{"formula": "Mg4TaNbN6", "sg": "Cm", "xc": "DFT-r2SCAN", "mean bond length at the Ta site for 4-fold coordination [Å]": 1.947, "mean bond length at the Nb site for 4-fold coordination [Å]": 1.951}